DFT results

Task: estimate the ωB97X-D3(BJ) result for the pre-reaction complex of the gas-phase ligand exchange Al(CH₃)₂Cl + SiH₂I₂ → Al(CH₃)₂I + SiH₂ClI (total electron spin 0).
Answer: S − S(separated reactants) at 298 K and 1 bar -164.1 J/(mol K) and Hirshfeld charge of the first reactant fragment -0.21 e